Simulation summary

Q: What does DFT (r2SCAN) give for YbRuIrSi₂ [I-4m2, tetragonal]?
A: The product of resistivity and electron mean free path along the least favourable axis is 18.8 ×10⁻¹⁶ Ω m² and the transport spin polarization is 47 %.

Q: What does DFT (r2SCAN) give for NiCu₁₄Si [Amm2, orthorhombic]?
A: The product of resistivity and electron mean free path along the least favourable axis is 11.0 ×10⁻¹⁶ Ω m².

Task: estimate the DFT (r2SCAN) result for Zr₃Te [I-4, tetragonal].
Answer: product of resistivity and electron mean free path along the least favourable axis 53.9 ×10⁻¹⁶ Ω m²

Task: estimate the DFT (r2SCAN) result for Ba₁₂IrAg₆ [R-3, rhombohedral].
Answer: product of resistivity and electron mean free path along the least favourable axis 68.9 ×10⁻¹⁶ Ω m²

Q: What does DFT (r2SCAN) give for Zr₆MnAg [I4/mmm, tetragonal]?
A: The product of resistivity and electron mean free path along the least favourable axis is 26.2 ×10⁻¹⁶ Ω m².

Task: estimate the DFT (r2SCAN) result for Y₂Ru₂Ge [C2/c, monoclinic].
Answer: product of resistivity and electron mean free path along the least favourable axis 93.0 ×10⁻¹⁶ Ω m²

Q: What does DFT (r2SCAN) give for RuPd₄Al₅ [P4/mmm, tetragonal]?
A: The product of resistivity and electron mean free path along the least favourable axis is 22.0 ×10⁻¹⁶ Ω m².

Q: What does DFT (r2SCAN) give for Ba₂PtAg₂ [C2/m, monoclinic]?
A: The product of resistivity and electron mean free path along the least favourable axis is 39.5 ×10⁻¹⁶ Ω m².